{"formula": "amorphous In-Zn oxide (In:Zn = 5:1)", "case": "In atom (bonded to 5 O; 3.23 Å from the defect) at an O vacancy holding two H (charge +2; as one H on metal and a hydroxyl; the missing O was bonded to 3 In; nearest metals In at 2.1 Å, In at 2.1 Å, In at 2.3 Å, In at 3.4 Å and In at 3.6 Å)", "xc": "r2SCAN", "remark": "not checked against measurements; a learned potential made the glass; includes a lasting rearrangement of the glass; without the cell's charged background, about 0.2 eV higher per unit of positive charge; with the core hole its sign may differ", "In 1s BE shift (initial state only) vs. mean In BE of the defect-free film [eV]": -0.04, "initial-state chemical shift of the In 1s XPS binding energy from the same atom's defect-free value [eV]": 0.10}